| formula | system | functional | remark | ⁹¹Zr anisotropic hyperfine coupling constant b (A∥ = a + 2b) [MHz] |
|---|---|---|---|---|
| baddeleyite (ZrO2) | tantalum–yttrium complex (Ta_Zr–Y_Zr), charge -1, spin 1/2, about C1 symmetry, nucleus: Zr with 7 O at 2.07 to 2.26 Å, 3.46 Å from the atom with the most spin | HSE06 | hardly checked against measurements for such a metal; the isotropic part lacks core polarization | -0.51 |